First-principles data

r2SCAN-D4//ωB97X-D3(BJ) run on gaseous Co(EtCp), name: (ethylcyclopentadienyl)cobalt (remark: not checked against measurements) finished: vertical electron affinity = 0.97 eV, EA_adiab = 0.99 eV, negative-ion vertical detachment energy = 1.10 eV
HSE06 (relaxed in HSE06) run on Cl on O's site in amorphous InGaZnO4 of low density (5.53 g/cm³), at an O site originally bonded to Ga at 1.85 Å, Zn at 1.93 Å, In at 2.14 Å (remark: a learned potential made the glass; not checked against measurements; one site in one model; the ion has left its site, so it's more like an interstitial near a neutral vacancy; includes a lasting rearrangement of the glass) finished: Ec − ε(1+/1−) = -0.21 eV
r2SCAN run on monoclinic HfO₂ (P2₁/c), complex formed by F in an interstitial position and a S atom occupying an O lattice site, q = -1, 3-fold coordinated O site, host O–Hf bond lengths 2.04–2.14 Å (remark: such values missed their lab check, which had only other elements; the frozen core may make Hf's shifts 10 to 20% too large) finished: ΔEB(Hf 4f) w.r.t. perfect bulk (initial-state approx., 1 atom, 2.0 Å from defect center) = -0.34 eV, ΔEB(Hf 4f) w.r.t. perfect bulk (initial-state approx., 1 atom, 2.1 Å from defect center) = 0.18 eV, ΔEB(Hf 4f) w.r.t. perfect bulk (initial-state approx., 1 atom, 2.5 Å from defect center) = -0.18 eV, ΔEB(Hf 4f) w.r.t. perfect bulk (initial-state approx., 1 atom, 3.6 Å from defect center) = 0.13 eV, ΔEB(Hf 4f) w.r.t. perfect bulk (initial-state approx., 1 atom, 3.7 Å from defect center) = -0.12 eV
rev-vdW-DF2 run on adsorbed CH₃C(O)₂CHC(CH₃)O on Ru(101̄1) (remark: this method missed its lab check) finished: formation energy E_f with respect to gaseous CH₄, H₂O and H₂ = 3.27 eV
HSE06 (relaxed in HSE06) run on F on O's site in amorphous In-Ga-Zn oxide (In:Ga:Zn = 1:3:6), at an O site originally bonded to Ga at 1.87 Å, Ga at 1.92 Å, Zn at 2.02 Å, In at 2.42 Å (remark: a learned potential made the glass; not checked against measurements; one site in one model; may include the glass's own relaxation; the ion has left its site, so it's more like an interstitial near a neutral vacancy) finished: Ec − ε(1+/1−) = -0.40 eV
PBE0-D3(BJ)//ωB97X-D3(BJ) run on gas-phase dissociative electron attachment e⁻ + Ru(EtCp)Et → RuEt + EtCp⁻ (remark: not checked against measurements; a species has a lower, rearranged form) finished: 0 K thermochemical limit for the reaction = 2.47 eV
HSE06 run on beta-Si₃N₄ (P6₃/m), C in an interstitial position, charge +1, spin 1/2, about C1 symmetry, nucleus: Si with 4 N at 1.70 to 1.73 Å, 2.54 Å from the atom with the most spin (remark: the isotropic part lacks core polarization) finished: ²⁹Si principal hyperfine coupling constant (smallest in magnitude) = -75.7 MHz, ²⁹Si hyperfine parameter A2 (principal values ordered by magnitude) = -76.3 MHz, ²⁹Si principal hyperfine coupling constant of largest magnitude = -92.4 MHz
r2SCAN molecular dynamics run on clean Si(100)-p(2×2) asymmetric-dimer surface after addition of 10.2 Cl/nm², one impact of a neutral 25 eV Ar atom, incident along the normal, on a line that passes 1.55 Å from Cl 0.7 Å below the top and 1.81 Å from Cl 1.9 Å below the top, slab at 0 K, depths below the host's highest atom, negative above it (remark: one trajectory, not a mean) finished: ΔPE at 40.9 fs = 7.10 eV, ΔPE at 90.7 fs = 10.68 eV, ΔPE at 196.8 fs = 12.92 eV, ΔPE at 340.8 fs = 10.62 eV, ΔPE at 445.8 fs = 8.40 eV, ΔPE at 487.8 fs = 7.94 eV